Calculated properties

compound  symmetry  method  reflectance (450 nm) [%]  reflectance (550 nm) [%]  reflectance (633 nm) [%]  reflectance (650 nm) [%]
orthorhombic Mg₂In  #62  DFT (r2SCAN)  85  86  86  86
tetragonal Sr₂Cu₄AgGe₃  #115  DFT (r2SCAN)  49  54  60  60